{"formula": "vacancy on the Ga site near the interface of SiO2 and GaN (1-100)", "case": "1.5 Å into the GaN from interface 2, at a site bonded to 4 N", "xc": "HSE", "remark": "one site in one model", "total spin magnetization in charge state 0 [Bohr magnetons]": 3, "d_min(N–N) across the vacancy, q = 0 [Å]": 3.51, "highest Hirshfeld atomic spin density, on N, q = 0 [Bohr magnetons]": 0.76}
{"formula": "amorphous Ga-Zn oxide (Ga:Zn = 1:1)", "case": "O atom (bonded to 2 Ga and 2 Zn; 3.57 Å from the defect) at an O vacancy holding two H (charge +2; as one H on metal and a hydroxyl; the missing O was bonded to 2 Ga and 1 Zn; nearest metals Ga at 1.5 Å, Zn at 2.4 Å, Ga at 2.5 Å, Zn at 3.1 Å and Zn at 3.3 Å)", "xc": "HSE06 on r2SCAN geometries", "remark": "such values missed their lab check; a learned potential made the glass", "C_Q (e²qQ/h) of ¹⁷O [MHz]": 2.53}
{"formula": "gas-phase insertion WH2Cp2 + SiF2 → WH(SiHF2)Cp2", "xc": "transition-state theory with Eckart tunneling on PBE0-D3(BJ)//ωB97X-D3(BJ)", "remark": "the same calculation in ωB97M-V missed its lab check on rates; may be far slower at low pressure", "log₁₀ of the second-order rate constant (cm³ molecule⁻¹ s⁻¹) in the infinite-pressure limit at 100 °C": -25.2, "log₁₀ of the second-order rate constant (cm³ molecule⁻¹ s⁻¹) in the infinite-pressure limit at 200 °C": -23.0, "log₁₀ of the second-order rate constant (cm³ molecule⁻¹ s⁻¹) in the infinite-pressure limit at 300 °C": -21.6, "log₁₀ of the second-order rate constant (cm³ molecule⁻¹ s⁻¹) in the infinite-pressure limit at 400 °C": -20.5}
{"formula": "the aqueous cleavage of the Si-O bond of Si(OH)3-OH by H3PO4 with H3O⁺", "case": "3 further explicit waters, etchant at 1 mol/L, its parts already together, associative path", "xc": "ωB97M-V/SMD//B3LYP-D4", "remark": "this method missed its lab check", "largest free energy barrier at 25 °C measured from the reactants or any preceding minimum [kJ mol⁻¹]": 56.3, "decadic logarithm of the Eyring–Polanyi rate per bond in s⁻¹ at 25 °C with the pre-formed etchant complex at 1 mol dm⁻³": 2.9}
{"formula": "GeSe (amorphous)", "case": "reaction Ge-Ge + H2 → Ge-H + H-Ge of one molecule with one Ge-Ge bond, at one 2.52 Å bond picked as typical, with the attacked Ge bonded to 4 Ge, and the leaving Ge to 2 Se and 2 Ge at angles of 85°, 114° and 120° to the bond", "xc": "transition-state theory on r2SCAN+rVV10", "remark": "not checked against measurements; a learned potential made the glass; other bonds change too; the highest of 3 saddles; no tunnelling or back reaction", "log10 of the pre-exponential factor in s⁻¹ at 25 °C, including the zero-point contribution": 12.7, "log10 of the first-order rate constant in s⁻¹ at 400 °C for a molecule adjacent to the bond": 3.3, "log₁₀ k_eff (effective rate per bond in s⁻¹, equilibrium with 1 bar gas, 400 °C)": -3.7, "log10 of the pre-exponential factor in s⁻¹ at 400 °C, including the zero-point contribution": 12.3, "log10 of the first-order rate constant in s⁻¹ at 900 °C for a molecule adjacent to the bond": 7.0, "log₁₀ k_eff (effective rate per bond in s⁻¹, equilibrium with 1 bar gas, 900 °C)": 0.9}
{"formula": "non-crystalline SiO2 carrying 4.1 fluorine atoms per nm² of surface", "case": "surface F atom (bonded to Si, and to Zr of the adsorbate; 0.5 Å below the adsorbate-free surface's top heavy atom) beside intact adsorbed ZrCl4, coverage 0.69 per nm²", "xc": "HSE06 ΔSCF on r2SCAN+rVV10 geometries", "remark": "its lab check passed, but had no case like this; one small patch, and a learned potential made the glass; the surface is metastable, as it has a lower form", "F 1s BE (vs. E_vac of the adsorbate-free surface, one-point calibration to experiment) [eV]": 693.82}
{"formula": "the gas-phase dissociative ionization e⁻ + SbH2(OSiMe3) → SbH(OSiMe3) + H⁺ + 2 e⁻", "xc": "PBE0-D3(BJ)//ωB97X-D3(BJ)", "remark": "not checked against measurements", "thermochemical onset at 0 K [eV]": 16.25}
{"formula": "AlAs", "sg": "F-43m", "case": "in uniaxial strain normal to (100), lateral lattice held", "xc": "r²SCAN", "frequency of the softest non-translational phonon mode in a small supercell under 33% tensile strain (negative values denote imaginary modes) [THz]": 1.29}
{"formula": "monoclinic HfO2", "case": "C(O)-La(Hf) associate, on the O site with 4 Hf neighbours at a mean 2.20 Å, net spin 1 μB at charge -2 and 0 μB at charge -3, in a metastable form at charge -3", "xc": "HISS", "remark": "the pair isn't bound at some charges; such barriers missed their lab check, and real ones can be far lower", "classical electron capture barrier at charge -2 from the configuration coordinate diagram [eV]": 0.21, "Marcus barrier height for electron trapping at the defect with charge -2 [eV]": 0.19}
{"formula": "CH3C(CH2)(CH3)N adsorbed on Si-terminated TaSi2(10-12) precovered with 15.7 Si per nm²", "case": "1.53 nm² cell", "xc": "rev-vdW-DF2", "remark": "this method missed its lab check on clean surfaces; the layer rearranges into a lower form than its reference; the layer has a lower arrangement that the search missed; the layer is metastable", "reaction energy to form it from the gases CH4, NH3 and H2 [eV]": 1.53}
{"formula": "hafnium zirconium oxide (HfZrO4)", "sg": "Pc", "case": "Mg(Hf)-Sr(Hf) associate, polar orthorhombic phase, Hf and Zr in alternate (001) planes, charge -1, spin 1/2, about C1 symmetry, nucleus: Mg with 7 O at 1.92 to 2.31 Å, part of the defect, 2.13 Å from the atom with the most spin", "xc": "PBEsol on HSE06 geometries", "remark": "this charge is never the stable one", "²⁵Mg quadrupolar coupling constant C_Q [MHz]": -9.33, "spin density integrated over the atom's Voronoi cell [electrons]": -0.003}
{"formula": "adlayer of NiCp on Ni/Si-terminated NiSi(010) (axes b < a < c)", "case": "1.73 nm² cell", "xc": "rev-vdW-DF2", "remark": "not checked against measurements; the surface itself rearranges; a forced packing, past saturation", "average formation energy per adsorbate at a coverage of 4.0 nm⁻², relative to bulk Ni and gas-phase CH4 and H2 [eV]": 4.97}
{"formula": "bare (0001)-oriented ruthenium surface", "case": "C atom (bonded to H, 2 C and Co; C-C 1.46 Å, C-Co 2.11 Å) of intact adsorbed CoCp2, coverage 0.99 per nm²", "xc": "PBEsol ΔSCF on r2SCAN+rVV10 geometries", "remark": "its lab check passed, but had no case like this; may be in another magnetic state", "binding energy of the C 1s photoemission line (zero at the Fermi level, calibrated using one measured line) [eV]": 285.14}
{"formula": "clean monoclinic ZrO2(-111) surface", "case": "ligand transfer O* + BBr3 → O-BBr2* + Br*, which hands Br to a top Zr atom (originally bonded to 6 O), 1.33 nm² cell", "xc": "r2SCAN+rVV10", "remark": "the saddle covers only a later part of the step", "zero-point energy contribution to the activation energy from the adsorbed state [eV]": -0.01, "change in zero-point energy from the separated reactants to the transition state [eV]": 0.03}
{"formula": "2H-Se2W", "sg": "P6_3/mmc", "case": "N(Se)-Ta(W) associate, 2H polytype, at the measured lattice, charge 0, Cs symmetry", "xc": "HSE", "average distance between the defect N atom and 2 neighboring W atoms [Å]": 1.983}
{"formula": "AlMe2(OiPr) adsorbed on Si(100)-(2×1), with one NH2 and one H on each dimer, and every NH2 on the same side of the row", "case": "coverage 0.85 per nm², intact", "xc": "rev-vdW-DF2//r2SCAN+rVV10", "remark": "not checked against measurements; counts from the monomer, though the vapour can be largely dimers", "binding energy to the surface (negative if bound) [eV]": -1.43}
{"formula": "HCl/4H-SiC(11-20) at 14.9 HCl nm⁻², from the clean surface", "case": "removal of one surface atom as CCl4(g), 1.07 nm² cell", "xc": "rev-vdW-DF2//r2SCAN+rVV10", "remark": "not checked against measurements; a rebuilt layer, which a real surface needn't reach; an upper bound", "lowest removal energy found among the sites, with any ligands supplied by the surface [eV]": 7.45}
{"formula": "adsorption of BF3 on bare hexagonal La2O3(0001)", "case": "coverage 0.83 per nm², intact", "xc": "r2SCAN+rVV10", "slab deformation energy [eV]": 0.37, "adsorbate strain energy (distortion/interaction analysis) [eV]": 2.12, "adsorbate-surface interaction energy relative to the deformed fragments [eV]": -5.12, "adsorption energy contribution from nonlocal vdW correlation [eV]": -0.23, "ΔE_ZPE on adsorption [eV]": 0.02, "highest normal-mode wavenumber of the adsorbate in the harmonic approximation [cm⁻¹]": 1061}
{"formula": "a-In2O3", "case": "O atom (bonded to 4 In; 3.19 Å from the defect) at an O vacancy holding one H (charge +1; as H on metal; the missing O was bonded to 4 In; nearest metals In at 2.3 Å, In at 2.4 Å, In at 2.5 Å, In at 2.5 Å and In at 3.0 Å)", "xc": "LAK on r2SCAN geometries", "remark": "such values missed their lab check; a learned potential made the glass", "C_Q (e²qQ/h) of ¹⁷O [MHz]": -1.24}
{"formula": "the gas-phase dissociative ionization e⁻ + Se(NH2)(NEt2) → Se(NH2) + NEt2⁺ (rearranged) + 2 e⁻", "xc": "CCSD(T)//ωB97X-D3(BJ)", "remark": "not checked against measurements", "thermochemical onset at 0 K [eV]": 7.13}
{"formula": "amorphous indium gallium oxide with an atomic In:Ga ratio of 1:2", "case": "O atom (neighbours Ga at 1.88 Å (which has 4 O), Ga at 1.96 Å (5 O), Ga at 2.03 Å (5 O), In at 2.33 Å (6 O)), defect-free, quenched sample 3, 1 eV broadening, energy scale calibrated to ZnO's measured peak", "xc": "LAK with a full core hole on r2SCAN geometries", "remark": "such values missed their lab check; a learned potential made the glass", "E_onset (O K-edge, σ = 0.25 Mb) [eV]": 533.23, "spectral centroid E_c of the oxygen K-edge absorption in the range 528 to 548 eV [eV]": 538.90, "position of the 1st of 3 absorption peaks at the O K edge [eV]": 534.7, "energy of the 2nd of 3 peaks in the O K-edge XANES [eV]": 538.5, "oxygen K-edge NEXAFS peak position (3rd peak out of 3) [eV]": 545.4}
{"formula": "reconstructed clean C54-TiSi2(001) after adsorption of 23.0 F per nm²", "case": "1.57 nm² cell", "xc": "r2SCAN+rVV10", "remark": "a rebuilt layer, which a real surface needn't reach; from a provisional projection; r2SCAN+rVV10's magnetism here may be an artefact", "initial (pre-modification) average ICOHP of the surviving Si–Si back bonds of a lifted surface Si that gains 3 F from the added atoms [eV]": -2.88, "ICOHP averaged over the remaining back bonds to Si after the modification step, for a lifted surface Si bonded to 3 of the added F atoms [eV]": -6.45}
{"formula": "clean Mo(110) + 3.6 F/nm²", "case": "recoil ejection of F from the surface, kick along the outward normal to the F atom, which has 3 F-Mo bonds to the surface and is outermost, 0.84 nm² cell at 0 K", "xc": "r²SCAN", "mean d_F-Mo to the surface prior to the kick [Å]": 2.25, "pre-kick Bader charge of the kicked F [e]": -0.73, "average Bader charge on the bonded Mo neighbours prior to recoil [e]": 0.17}
{"formula": "gallium antimonide (GaSb)", "case": "I(Sb) center", "xc": "r2SCAN+rVV10 with HSE06 band edges", "remark": "an unsure finite-size correction; not converged with the cell's size; spin-orbit coupling matters here, and is left out; a charge may not be stable", "(2+/+) double donor level above the valence band [eV]": 0.73, "(2+/+) double donor level below the conduction band [eV]": 0.15, "(+/0) donor level above the valence band [eV]": 0.74, "(+/0) donor level below the conduction band [eV]": 0.14}
{"formula": "amorphous gallium zinc oxide with an atomic Ga:Zn ratio of 5:1", "case": "O atom (neighbours Ga at 1.80 Å (which has 4 O), Ga at 1.83 Å (4 O), Zn at 2.03 Å (5 O)), defect-free, quenched sample 7", "xc": "r2SCAN ΔSCF", "remark": "not checked against measurements; a learned potential made the glass", "oxygen 1s core-level binding energy minus its mean value in the film without defects [eV]": -0.44}
{"formula": "Ir(acac)3(ads) → Ir(CH3C(O)CC(CH3)O)(acac)2(ads) + H(ads) on Zn-precovered Ir(111) (15.5 Zn/nm²)", "case": "1.61 nm² cell, acac: acetylacetonate", "xc": "RPBE//rev-vdW-DF2", "remark": "the barrier may be too high, as the path starts above the reactants' lowest state; the reactant is unbound in this method, so this means little", "E_a from the adsorbed reactant [eV]": 4.63}
{"formula": "gallium nitride (GaN)", "case": "B(Ga)-N(i) associate, charge 0, Cs symmetry, local vibrational mode: the 5th highest of 10", "xc": "r²SCAN", "remark": "may lie within the host's longitudinal optical band", "mode frequency (harmonic) [cm⁻¹]": 754, "localised-mode wavenumber in the harmonic approximation for ¹⁵N rather than ¹⁴N on the defect's N site [cm⁻¹]": 753, "ω_harm (defect B: ¹¹B → ¹⁰B) [cm⁻¹]": 760}
{"formula": "cubic O3Sc2", "case": "N(i) center", "xc": "r²SCAN", "Bader charge on N for defect charge state q = +3 [e]": 0.43, "Bader charge on N for defect charge state q = +2 [e]": 0.10, "Bader charge on N for defect charge state q = 0 [e]": -0.67, "Bader charge on N for defect charge state q = -1 [e]": -1.04}
{"formula": "gas-phase ion-pair formation e⁻ + SeH(SMe) → SeH⁻ + SMe⁺ (rearranged) + e⁻", "xc": "CCSD(T)//ωB97X-D3(BJ)", "remark": "not checked against measurements", "thermochemical onset at 0 K [eV]": 8.05}
{"formula": "splitting of Si(OH)3-GeH3 (model cluster for SiGe) at its Si–Ge bond by the OH⁻ anion together with the N(CH3)4⁺ cation in aqueous medium", "case": "3 further explicit waters, etchant at 1 mol/L, its parts already together, associative path", "xc": "r2SCAN-D4/SMD//B3LYP-D4", "remark": "this method missed its lab check; the change with temperature is unreliable; ωB97M-V's barriers for Ge and SiGe are far above those from measured etch rates", "decadic logarithm of the Eyring–Polanyi rate per bond in s⁻¹ at 80 °C with the pre-formed etchant complex at 1 mol dm⁻³": 3.7}
{"formula": "β-Ga2O3", "sg": "C2/m", "case": "Be on Ga's site, charge -1, at a 4-fold site of Ga, Cs symmetry, atom: the defect's Be, with 4 O as neighbours", "xc": "PBEsol at r2SCAN's lattice", "ω_E (stiffest axis, all other atoms clamped) [cm⁻¹]": 688}
{"formula": "aluminum nitride (AlN)", "case": "O(N)-S(N) associate, charge 0, C1 symmetry, atom: the defect's O, with 3 Al as neighbours", "xc": "r²SCAN", "on-site force constant along the stiffest axis (all other atoms fixed) [eV/Å²]": 27.2, "middle eigenvalue of the on-site force-constant matrix with all other atoms held fixed [eV/Å²]": 17.9, "on-site force constant along the softest direction (all other atoms fixed) [eV/Å²]": 5.14}